Computed values

When Li3Ni3Sn2 in R3m is calculated with DFT (r2SCAN), the permittivity at 633 nm (ε1) is -6.1 and the permittivity at 633 nm (ε2) is 9.4.
We ran DFT (r2SCAN) on Pd7AuSb2 in I4/mmm and found that its permittivity at 633 nm (ε1) is -6.4 and its permittivity at 633 nm (ε2) is 16.
When HfNiP in P-6m2 is calculated with DFT (r2SCAN), the permittivity at 633 nm (ε1) is 2.9 and the permittivity at 633 nm (ε2) is 13.
We ran DFT (r2SCAN) on InPdSr in C2/m and found that its permittivity at 633 nm (ε1) is -9.4 and its permittivity at 633 nm (ε2) is 9.7.
When HfSb2Sr in R-3m is calculated with r2SCAN+rVV10, the permittivity at 633 nm (ε1) is -0.07 and the permittivity at 633 nm (ε2) is 10.
When Ca2Ge3Pt in Cm is calculated with DFT (r2SCAN), the permittivity at 633 nm (ε1) is 7.8 and the permittivity at 633 nm (ε2) is 21.
When Y4GaAlO in Cmcm is calculated with DFT (r2SCAN), the permittivity at 633 nm (ε1) is -2.1 and the permittivity at 633 nm (ε2) is 16.
When Y3Au4Sn2Si2 in Immm is calculated with DFT (r2SCAN), the permittivity at 633 nm (ε1) is 3.1 and the permittivity at 633 nm (ε2) is 24.
When CaGa6Pt4 in P-6m2 is calculated with DFT (r2SCAN), the permittivity at 633 nm (ε1) is -13 and the permittivity at 633 nm (ε2) is 16.
We ran DFT (r2SCAN) on Pd2In2Sn in Pmmn and found that its permittivity at 633 nm (ε1) is -9.8 and its permittivity at 633 nm (ε2) is 20.
When Ga4MgRh2 in P42/mnm is calculated with DFT (r2SCAN), the permittivity at 633 nm (ε1) is 7.7 and the permittivity at 633 nm (ε2) is 17.
We ran DFT (r2SCAN) on AgAuMg4Pt2 in R-3m and found that its permittivity at 633 nm (ε1) is -14 and its permittivity at 633 nm (ε2) is 14.